Formula	Symmetry	Method	Energy of formation [eV/atom]	measured
AgLaO2	R-3m, no. 166	HSE06	-2.27	-
Ge2Pd8Si	C2/m, no. 12	r2SCAN	-0.50	-
ordered Sn0.8Ge0.2Te0.8Se0.2	R3m, no. 160	HSE06+D3	-0.28	-
CaGa2Te4	Cccm, no. 66	r2SCAN+rVV10	-0.80	-
LiLaCl4	I41/a	r2SCAN+rVV10	-2.60	-
CdCu2GeS3Te	Cm, no. 8	r2SCAN	-0.42	-
wolframite-type scandium tantalate	P2/c, no. 13	r2SCAN+D4	-3.54	-
Al4O15Sr6Y2	C2, no. 5	HSE06	-3.17	-
Ni2P4Sr	Fddd, no. 70	r2SCAN	-0.73	-
Cd5TeSe4	P3m1	r2SCAN+rVV10	-0.67	-
Y4GeS3	Pm-3m	r2SCAN	-2.03	-
GeO8Ti3	C222, no. 21	HSE06	-2.81	-
indium(III) sulfide	I41/amd, no. 141	r2SCAN	-0.77	formation enthalpy -85 kcal/mol (298 K)
Co6InZn5	P2/m, no. 10	r2SCAN	0.06	-
C4HfTa3	Cmmm, no. 65	PBEsol	-0.78	-
Gd2Mo4O15	P21/c, no. 14	r2SCAN+U	-2.43	-